{"compound": "monoclinic BaLa2MnO6 (barium lanthanum manganese oxide)", "space_group": "No. 12", "method": "r2SCAN+U", "remark": "the magnetic order is undecided", "site magnetic moment (max.) [μ_B]": 2.68, "magnetization [T]": 0.22, "ferromagnetic stabilization energy relative to the lowest competing magnetic order [meV per magnetic atom]": 0.0}
{"compound": "monoclinic YCoHfN3 (yttrium cobalt hafnium nitride)", "space_group": "No. 12", "method": "r2SCANh", "computed bandgap energy [eV]": 0.6}
{"compound": "tetragonal NaCuTe (sodium copper telluride)", "space_group": "No. 129", "system": "(113) surface plane", "method": "r2SCAN+rVV10", "surface energy per unit area [J/m2]": 0.4}
{"compound": "cubic BeP (beryllium phosphide)", "space_group": "No. 216", "method": "DFT-r2SCAN", "crystallographic density Dx [g/cm3]": 2.19, "energy relative to competing phases [meV atom⁻¹]": 431, "crystal binding energy relative to isolated atoms [eV per atom]": 3.52, "total density of states (TDOS) at EF [per eV per atom]": 0.56}
{"compound": "rhombohedral Th2MoOs3 intermetallic", "space_group": "No. 166", "method": "DFT-r2SCAN", "volume per atom [Å3/atom]": 19}
{"compound": "Cs2SrSnI6", "space_group": "Pmn21", "method": "DFT-r2SCAN", "volume per atom [Å3/atom]": 47}
{"compound": "hexagonal Fe6SiAs2", "space_group": "No. 189", "method": "r2SCAN with spin-orbit coupling, self-consistent", "self-consistent r2SCAN magnetocrystalline anisotropy constant K [MJ/m³]": 0.64, "magnetocrystalline anisotropy energy (MAE) per magnetic atom from self-consistent r²SCAN calculations [meV]": 0.075}
{"compound": "Sr4Mn2NCl9", "space_group": "P-421m", "system": "transition: Néel", "method": "r2SCAN+U+rVV10 fit to orders", "Néel temperature in the mean-field approximation from a fit to the energies of magnetic configurations [K]": 653, "Curie–Weiss temperature ΘCW from exchange parameters fitted to magnetic orderings [K]": -1953, "magnon bandwidth W from a fit to the energies of magnetic configurations [meV]": 95}
{"compound": "orthorhombic TmMnB4 (thulium manganese boride)", "space_group": "No. 55", "method": "DFT-r2SCAN", "remark": "4f moments left out", "site magnetic moment (max.) [μ_B]": 1.95, "magnetization [T]": 0.00, "absolute spin polarisation at the Fermi level [%]": 0.00, "ferromagnetic stabilization energy relative to the lowest competing magnetic order [meV per magnetic atom]": -17}
{"compound": "orthorhombic Hf6AlP2 (hafnium aluminum phosphide)", "space_group": "No. 62", "method": "r2SCAN+rVV10", "crystallographic density Dx [g/cm3]": 11.49, "energy relative to competing phases [meV atom⁻¹]": 100, "crystal binding energy relative to isolated atoms [eV per atom]": 6.44, "total density of states (TDOS) at EF [per eV per atom]": 0.68}
{"compound": "rhombohedral NbPdS3 (niobium palladium sulfide)", "space_group": "No. 148", "method": "r2SCAN+rVV10", "net magnetization [μB per atom]": 0.0}
{"compound": "Sr7Ru2O12", "space_group": "R32", "method": "DFT-r2SCAN", "volume per atom [Å3/atom]": 15}
{"compound": "Ba3Sc2P4", "space_group": "R-3m", "method": "DFT-r2SCAN", "ΔEf [eV per atom]": -1.1}
{"compound": "orthorhombic KGaH4 (potassium gallium hydride)", "space_group": "No. 62", "method": "DFT-r2SCAN", "ΔEf [eV per atom]": -0.3}
{"compound": "cubic ScW7 intermetallic", "space_group": "No. 229", "method": "DFT-r2SCAN", "net magnetization [μB per atom]": 0.0}
{"compound": "monoclinic GaCu5O3S", "space_group": "No. 7", "method": "r2SCAN+rVV10", "net magnetization [μB per atom]": 0.0}
{"compound": "orthorhombic Ni2O (nickel oxide)", "space_group": "No. 74", "method": "r2SCAN+U", "shear modulus μ [GPa]": 49, "elastic modulus [GPa]": 130}
{"compound": "tetragonal Mn4SiO10", "space_group": "No. 113", "method": "r2SCAN+U", "maximum altermagnetic spin splitting [eV]": 0.25, "mean altermagnetic band splitting [eV]": 0.035, "stabilization energy of the best altermagnetic state over the best non-altermagnetic state [meV per magnetic atom]": 2.4}
{"compound": "hexagonal TiNb3Te6 (titanium niobium telluride)", "space_group": "No. 182", "system": "(11-23) surface plane", "method": "r2SCAN+rVV10", "surface energy per unit area [J/m2]": 0.9}
{"compound": "LaAgSb2O5", "space_group": "P-1", "method": "r2SCAN+rVV10", "ΔEf [eV per atom]": -1.9}
{"compound": "MnPdGe2", "space_group": "Pmn21", "method": "DFT-r2SCAN", "volume per atom [Å3/atom]": 16}
{"compound": "Heusler SnTiCo2(110) surface", "space_group": "No. 225", "method": "DFT-r2SCAN", "vacuum work function [eV]": 4.5}
{"compound": "BaGdO", "space_group": "P4/nmm", "method": "DFT-r2SCAN", "net magnetization [μB per atom]": 0.0}
{"compound": "monoclinic GaNbWO6 (gallium niobium tungsten oxide)", "space_group": "No. 14", "method": "DFT-r2SCAN", "net magnetization [μB per atom]": 0.0}